DFT results

## Al₂O₃/Al₀.₂₅Ga₀.₇₅N(0001) interface with a nearby aluminum vacancy, 0.8 Å into the Al₀.₂₅Ga₀.₇₅N from interface 1 (Ga-face (0001) Al₀.₂₅Ga₀.₇₅N against Al₂O₃), site bonded to 3 N + 1 O
hybrid DFT (HSE06) results
remark: one site in one model; a metastable level; a broken-symmetry spin state; this method missed its lab check
optical (vertical) defect level for charge 0 → -1, referenced to the valence band edge of Al₀.₂₅Ga₀.₇₅N: 1.82 eV
lattice relaxation energy following the vertical 0 → -1 transition: 0.68 eV
optical (vertical) defect level for charge -1 → 0, referenced to the valence band edge of Al₀.₂₅Ga₀.₇₅N: 0.37 eV
lattice relaxation energy following the vertical -1 → 0 transition: 0.77 eV
mass-weighted atomic displacement on charge capture or emission, ΔQ (0/-1): 2.3 amu^½ Å

## Ga vacancy near the SiO₂/Al₀.₂₅Ga₀.₇₅N interface, polar faces, depth 5.8 Å into Al₀.₂₅Ga₀.₇₅N from interface 1 (metal-face Al₀.₂₅Ga₀.₇₅N(0001)/SiO₂ interface), bonded to 4 N
hybrid DFT (HSE06) results
remark: one site in one model; a broken-symmetry spin state; this method missed its lab check
optical (vertical) defect level for charge 0 → -1, referenced to the valence band edge of Al₀.₂₅Ga₀.₇₅N: 1.71 eV
lattice relaxation energy following the vertical 0 → -1 transition: 0.65 eV
optical (vertical) defect level for charge -1 → 0, referenced to the valence band edge of Al₀.₂₅Ga₀.₇₅N: 0.39 eV
lattice relaxation energy following the vertical -1 → 0 transition: 0.68 eV
mass-weighted atomic displacement on charge capture or emission, ΔQ (0/-1): 2.3 amu^½ Å